Calculated properties

Compound	Case	Method	Remark	¹⁷O C_Q [MHz]
InGaZnO₄ in a low-density amorphous state at 4.75 g/cm³	O atom (bonded to 1 In and 2 Ga; 3.51 Å from the defect) at interstitial H (charge -1; as H on metal; nearest metals Zn at 1.7 Å, In at 2.1 Å, Zn at 2.9 Å, In at 2.9 Å and Ga at 3.3 Å)	LAK on r2SCAN geometries	such values missed their lab check; a learned potential made the glass; usually not the lowest form at this charge	5.11